Calculated properties

Calculations on NbWMo₆ [Pmmm, #47] with DFT-PBEsol yield a density of states within about 0.2 eV of the Fermi level of 0.510 states/eV per atom.
With DFT-r2SCAN, we obtain for Heusler Co₂MnGa a density of states within about 0.2 eV of the Fermi level of 0.654 states/eV per atom, a mean Fermi velocity of 2.369 10⁵ m/s, a spin polarisation near the Fermi level of 16.95 %, a shear modulus (Hill average) of 101.5 GPa, a Young's modulus (Hill average) of 257.7 GPa and an elastic constant C11 of 256.4 GPa.
Calculations on MnCuTe₂ [P3̄m1, #164] (+4.5% [112̄0]/[0001] shear strain) with DFT-PBE yield a density of states within about 0.2 eV of the Fermi level of 0.461 states/eV per atom, a mean Fermi velocity of 4.896 10⁵ m/s, a spin polarisation near the Fermi level of 28.59 %, a largest spin moment on one atom of 3.842 μB, an energy relative to the unstrained cell of 2.132 meV/atom and a shear stress of 0.678 GPa.
With PBE+D3(BJ), we obtain for Au₄Zn [R3̄m, #166] (+2.4% equibiaxial strain in (0001)) (remark: doubtful) a density of states within about 0.2 eV of the Fermi level of 0.331 states/eV per atom.
With DFT (LDA), we obtain for beta-LiAl [Fd-3m] a density of states within about 0.2 eV of the Fermi level of 0.193 states/eV per atom and a mean Fermi velocity of 5.340 10⁵ m/s.
Calculations on A15 Nb₃Sb (+2% strain along [110], no Poisson relaxation) with RPBE (remark: doubtful) yield a density of states within about 0.2 eV of the Fermi level of 0.487 states/eV per atom.
With r2SCAN+D3(BJ), we obtain for CuSe [P4/nmm] (+2.4% biaxial strain in the (001) plane) a density of states within about 0.2 eV of the Fermi level of 0.734 states/eV per atom, an energy relative to the unstrained cell of 5.166 meV/atom and a mean in-plane stress, positive in tension of 1.806 GPa.
Calculations on CaNi2As2 [I4/mmm] with LAK yield a density of states within about 0.2 eV of the Fermi level of 0.465 states/eV per atom.
With PW91, we obtain for BaZrAg₂Sb₄ [P4mm, #99] a density of states within about 0.2 eV of the Fermi level of 0.372 states/eV per atom.
With DFT-PBE, we obtain for C15 HfCo₂ (uniaxial strain ∥ [001]: +2%) a density of states within about 0.2 eV of the Fermi level of 1.280 states/eV per atom, a spin polarisation near the Fermi level of -45.36 %, a largest spin moment on one atom of 0.784 μB, an energy relative to the unstrained cell of 2.955 meV/atom and a uniaxial stress, positive in tension of 3.626 GPa.
With PBEsol+SOC, we obtain for TaMoPt₂ [Pmm2, #25] a density of states within about 0.2 eV of the Fermi level of 0.500 states/eV per atom and a mean Fermi velocity of 4.732 10⁵ m/s.
With DFT-PBE, we obtain for TiTaO4 [P-4m2] a density of states within about 0.2 eV of the Fermi level of 0.706 states/eV per atom, a spin polarisation near the Fermi level of 82.49 % and a largest spin moment on one atom of 0.675 μB.